First-principles data

1. NiPtCoFe (110) surface in P4mm, 3.7 Å slab: LDA (remark: doubtful) magnetic moment 1.5 μB/atom
2. ReGe2 in C2/m, (100) surface, 12.0 Å film: PBEsol work function 4.7 eV
3. MoSeTe in P2₁/m, 2D sheet, 2 monolayers: r²SCAN+D3(BJ) work function 4.8 eV
4. TiSiC2 in P63mc: PET-OMAD-S (machine-learned potential) volume per atom 12 Å3/atom
5. MnP-type chromium phosphide (001) surface in Pnma, 5.9 Å slab: LDA (remark: doubtful) work function 4.9 eV
6. In2GaAlO6 in P-6m2, neutral In vacancy, 30-atom cell: HSE03 computed maximum gap around the Fermi energy 2.520 eV, computed E_LUMO − E_HOMO 0.061 eV, total magnetic moment per cell 3 μ_B, largest on-site spin moment 0.355 μ_B
7. Ru₂GeSi (110) surface in P4/mmm, 4.2 Å slab: PBE electronic DOS in a window of about ±0.2 eV centered on the Fermi energy 0.847 states/eV per atom
8. beta-germanium nitride, C_N defect (site 1 of 2), 1 out of 16: PBE+D3 total magnetic moment per cell 1 μ_B, largest on-site spin moment 0.591 μ_B
9. anti-CdI2-type tantalum hemicarbide (101̄0) surface, 10.7 Å slab: SevenNet-0 (machine-learned potential) specific surface energy 3.1 J m⁻²
10. LiI in Fm-3m: PBEsol cell parameter a 5.902 Å, mass per unit volume 4.323 g/cc, avg. NN distance r_NN 2.951 Å, closest atom–atom distance 2.951 Å [measured: a = 6 Å (rock salt, X-ray diffraction), density = 4.08 g/cm³ (298 K, Eu-activated)]
11. CoW₂B₂ (100) surface in Immm, 9.5 Å slab: RPBE work function 4.4 eV
12. boron arsenide (BAs) in P6₃/mmc, 2D sheet, 2 monolayers: optB88-vdW conduction band minimum below the vacuum level 4.7 eV